Rh3Se8 (R-3)
functional: PBEsol
density of states within about 0.4 eV of the Fermi level: 0.335 states/eV per atom